Simulation summary

crystal  system  method  remark  core-level Ga 2p binding-energy shift (relative to its element's mean in the defect-free film) [eV]
amorphous InGaZnO₄ with a low mass density of 5.53 g cm⁻³  Ga atom (neighbours O at 1.85, 1.89, 1.92 and 2.04 Å; H at 1.68 Å; nearest metal In at 2.98 Å; 1.68 Å from the defect) at an O vacancy holding one H (charge +1; as H on metal; the missing O was bonded to 3 In and 1 Ga; nearest metals Ga at 1.9 Å, In at 2.3 Å, In at 2.4 Å, In at 2.5 Å and In at 3.0 Å)  LAK ΔSCF on r²SCAN geometries  not checked against measurements; a learned potential made the glass; without the cell's charged background, about 0.2 eV higher per unit of positive charge  -0.16